Computed values

DFT-HSE06 gives Be on Ga's site next to F on N's site in wurtzite GaN (P63mc) (net spin 1 μB at charge 0 and 0 μB at charge -1) (remark: one charge is never the lowest (negative U); such values missed their lab check) a FWHM at 0 K of the luminescence from hole capture by a centre of charge -1 of 0.46 eV.

r2SCAN on r2SCAN+rVV10 geometries gives a surface P atom (bonded to In, and to 3 O of the adsorbate; 0.5 Å above the adsorbate-free surface's top heavy atom) beside reacted RuO4 (split into O3Ru (on In and P) and O (on In and P)) on bare InP(110) surface (adsorbate coverage of 0.68 per nm²) (remark: other products may be lower) a ground-state q$_{Bader}$(P) of 2.54 e and a Bader charge of P with the core hole (hole charge included) of 2.33 e.

DD-PBE0 on HSE06 geometries predicts that Si on Hf's site next to W on Hf's site in monoclinic HfO2 (P21/c) (charge -2, spin 1, about C1 symmetry, nucleus: Hf with 7 O at 2.07 to 2.22 Å, 3.16 Å from the atom with the most spin) (remark: hardly checked against measurements for such a metal; may be spin-contaminated; the isotropic part lacks core polarization) has a ¹⁷⁷Hf isotropic hyperfine parameter a$_{iso}$ of 11.2 MHz and a ¹⁷⁷Hf anisotropic hyperfine parameter b (A∥ = a + 2b) of 0.17 MHz.

PBEsol on r2SCAN+rVV10 geometries predicts that Al substituting for Hf at the 180° domain wall on (010) in ferroelectric orthorhombic (Pca2_1) HfO$_{2}$ (tetragonal pattern retained, polar layers in registry, -1% biaxial strain perpendicular to the polar axis, charge state -1, defect at fractional (0, 0, 0) of the non-polar parent, 53 Å² of wall area per defect) (remark: not checked against measurements; uncorrected for its images' field, which can attract the wall) has a magnitude of the defect energy difference between the two domains of 0.000 eV.

DFT-r2SCAN gives a Ga atom (bonded to 5 O; 2.63 Å from the defect) at an O vacancy (charge 0; the missing O was bonded to 2 Ga; nearest metals Ga at 1.6 Å, Ga at 1.7 Å, Ga at 2.6 Å, In at 3.3 Å and In at 3.5 Å) in non-crystalline In-Ga oxide of metal composition In:Ga = 1:2 (remark: not checked against measurements; a learned potential made the glass; with the core hole its sign may differ) an initial-state Ga 1s core-level shift (CLS) from the mean Ga binding energy in the defect-free film of -0.10 eV and a Ga 1s BE shift (initial state only, same atom, defective minus pristine) of -0.01 eV.

RPBE on rescaled r2SCAN geometries gives a freestanding 1.4 nm (11$\bar{2}$0) film of Al$_{3}$Ni$_{2}$ (P$\bar{3}$m1) (conduction along [1$\bar{1}$00] at 300 K, 7 atomic planes thick) (remark: not checked against measurements) a ballistic-limit G/W (chemical potential shift Δμ = -0.2 eV) of 10.5 G₀/nm, a ballistic-limit G/W (chemical potential shift Δμ = -0.1 eV) of 10.2 G₀/nm, a ballistic-limit G/W (chemical potential shift Δμ = +0.1 eV) of 10.0 G₀/nm and a ballistic-limit G/W (chemical potential shift Δμ = +0.2 eV) of 10.3 G₀/nm.

DFT-r2SCAN predicts that lattice diffusion of Sn in fcc Ir (remark: this method missed its lab check) has a relative energy of substitutional Sn, referenced to the most stable Sn state there of 0.00 eV and an energy of the Sn_Ir–v_Ir pair above the most favourable Sn configuration there of 1.21 eV.

r2SCAN on HSE06 geometries gives a nearest-neighbor Cu$_{i}$–C$_{O}$ pair in alpha-aluminum oxide (charge +1, spin 1, about C1 symmetry, nucleus: Al with 5 O at 1.84 to 2.10 Å and 1 C at 1.97 Å, 1.97 Å from the atom with the most spin) an e²qQ/h of ²⁷Al of -9.68 MHz and a Voronoi atomic spin population ρ of 0.029 electrons.

DFT-r2SCAN predicts that Sc migration by the vacancy mechanism in Mo3Al (Pm-3n) (on Mo's site, paired with a vacancy of Mo) has a Bader charge on Sc at the saddle point of 1.28 e, a magnetic moment of Sc at the transition state of 0 μ_B, a relaxation volume at the saddle point of 4.2 Å³, a shortest Sc-Mo interatomic distance at the saddle point of 2.55 Å and a shortest Sc-Al interatomic distance at the saddle point of 2.75 Å.

CCSD(T)//ωB97X-D3(BJ) gives the gas-phase ion-pair formation e⁻ + AlCl2(OPh) → AlCl2⁺ + OPh⁻ + e⁻ (remark: not checked against measurements) a thermochemical threshold at 0 K of 9.76 eV.

HSE06 ΔSCF on r2SCAN geometries predicts that an O atom (neighbours Ga at 1.86 Å (which has 4 O), Ga at 2.09 Å (4 O), In at 2.17 Å (6 O), In at 2.33 Å (6 O); 2.36 Å from the defect) at an O vacancy (charge 0; the missing O was bonded to 1 In and 2 Ga; nearest metals In at 1.5 Å, Ga at 1.6 Å, Ga at 2.4 Å, Zn at 2.7 Å and In at 3.4 Å) in amorphous In-Ga-Zn oxide (In:Ga:Zn = 3:1:1) (remark: not checked against measurements; a learned potential made the glass) has a XPS chemical shift ΔE$_{b}$ of the O 1s level relative to its mean in the defect-free film of 0.54 eV.

a mean-field microkinetic model on RPBE//rev-vdW-DF2 (worse than guessing on published processes) predicts that Al-terminated D023-ZrAl$_{3}$(110) under thermal ALD of ZrAl$_{3}$ with ZrCl$_{4}$ and Al(CH$_{3}$)$_{3}$ pulses in that sequence (doses: 10 Pa for 2 s then 100 Pa for 10 s, with 5 s purges) (remark: this model missed its lab check; saturation is unsure, as dense layers rebuild the surface; no growth of ZrAl3, with solid C favoured; that may be false, as this functional puts deposition too far uphill; the co-reactant alone keeps depositing its own metal) has a net Al deposition per ALD cycle at 300 °C of 0.28 atoms/nm² and a net Zr deposition per ALD cycle at 300 °C of 0.00 atoms/nm².

DFT-r2SCAN predicts that Zn segregant at the N-terminated Rh(111)/WC-type TaN(0001) coincidence interface (A = 1.00 nm² per solute, coincidence lattice of 16:13 surface meshes, azimuthal rotation 13.9°, TaN strained by 1.5% and 1.5%) (remark: this method missed its lab check; an idealized interface, with no sites tried inside the TaN; the host has moments that may be an artifact; the fracture surfaces are metastable) has a Rice-Wang strengthening energy per solute atom (positive = strengthening, negative = embrittling), solute remaining on the TaN surface of 0.88 eV and an areal change in work of separation caused by the solute (negative if embrittling), solute on the TaN fracture surface of 0.14 J/m^2.

r2SCAN on HSE06 geometries gives a nearest-neighbor H$_{i}$–Ta$_{Hf}$ pair in HZO (HfZrO$_{4}$) (Pc) (polar orthorhombic phase, Hf and Zr in alternate (001) planes, charge +1, spin 1/2, about C1 symmetry, nucleus: O with 1 Ta at 2.08 Å, 2 Zr at 2.13 to 2.26 Å and 1 Hf at 2.30 Å, 2.08 Å from the atom with the most spin) (remark: this charge is never the stable one; in a test radical the isotropic part was over 25% off the all-electron value) a ¹⁷O Fermi contact term of -0.05 MHz and a ¹⁷O anisotropic hfi parameter (A∥ − a)/2 of -2.22 MHz.

DFT-r2SCAN gives an ordered alloy with Cd on 1 of 16 Ru sites in Ru (P63/mmc) (neutral Ru15Cd cell of symmetry P-6m2, in tension along [0001], other stresses relaxed) (remark: run without spin, though a magnetic state lies lower at the highest stress) a lateral strain ε$_{lat}$ normal to the plane containing the load axis and [2$\bar{1}$$\bar{1}$0] at 1% longitudinal tensile strain of -0.2 %, a lateral strain ε$_{lat}$ normal to the plane containing the load axis and [2$\bar{1}$$\bar{1}$0] at 2.5% longitudinal tensile strain of -0.6 %, a lateral strain ε$_{lat}$ normal to the plane containing the load axis and [2$\bar{1}$$\bar{1}$0] at 5% longitudinal tensile strain of -1.1 %, a lateral strain ε$_{lat}$ normal to the plane containing the load axis and [2$\bar{1}$$\bar{1}$0] at 7.5% longitudinal tensile strain of -1.5 %, a lateral strain ε$_{lat}$ normal to the plane containing the load axis and [2$\bar{1}$$\bar{1}$0] at 10% longitudinal tensile strain of -2.0 % and a lateral strain ε$_{lat}$ normal to the plane containing the load axis and [2$\bar{1}$$\bar{1}$0] at 12.5% longitudinal tensile strain of -2.4 %.

DFT-HSE06 gives interstitial O near the interface of HfO2 on Ge(001) (1.1 Å into the Ge from interface 1, the upper (001) face of Ge against HfO2, bonded to 2 Ge at charge +2, bonded to 1 Ge + 1 Hf at charge -2) (remark: one site in one model) a net spin polarization N↑ − N↓ in charge state +1 of 1 μ_B, a shortest bond length of the O atom, to Ge, charge state +1 of 1.719 Å, an IAO-based partial atomic charge on O at total charge +1 of -0.78 e and a largest Hirshfeld atomic magnetic moment, on Ge, in charge state +1 of 0.42 μ_B.